{"formula": "fluorite-type PtAl2", "sg": "Fm-3m", "xc": "SevenNet-l3i5 (machine-learned potential)", "remark": "without LO-TO splitting", "highest phonon wavenumber at q = 0 (without LO–TO splitting) [cm⁻¹]": 237}